Simulation summary

[LAK on r²SCAN geometries] amorphous InGaZnO4 of low density (4.75 g/cm³), Ga atom (bonded to 4 O; 3.06 Å from the defect) at interstitial H (charge -1; as a hydroxyl; nearest metals Ga at 2.4 Å, In at 2.5 Å, In at 2.6 Å, In at 2.8 Å and Ga at 3.0 Å) (remark: such values missed their lab check; a learned potential made the glass; it may ionize in a larger cell; metals trap two of the electrons, and in HSE06 such forms are almost never as stable as charge +1): gallium-71 quadrupolar coupling C_Q = 16.8 MHz
[r²SCAN+rVV10] OH-terminated amorphous SiO₂ (4.1 OH nm⁻²), reaction O-H* + AlMe2(OiPr) → O-AlMe(OiPr)* + CH4 (AlMe2(OiPr) = isopropoxodimethylaluminium) at a full inhibitor layer of acetic acid (bound by AcOH + OH* → C2H3O2* + H2O; 3.4 per nm²), less one molecule per cell,, supercell area of 1.45 nm² (remark: not checked against measurements; one patch of a glass that a learned potential made; the slab has a lower form): E_TS − E(separated reactants) = -0.58 eV, activation energy from the adsorbed state = 0.86 eV, E_TS(inhibited) − E_TS(uninhibited), each at its best site = 0.63 eV, ΔE_r for forming the adsorbed products from the non-interacting reactants = -2.30 eV, E(separated products) − E(separated reactants) = -2.65 eV